Computed values

Within rev-vdW-DF2, ordered KMgSb0.5P0.5 in Imma (remark: doubtful: it includes the strain energy of another functional's geometry) is found to have an energy of mixing from KMgSb and KMgP in the P4/nmm structure of 22.75 meV/atom.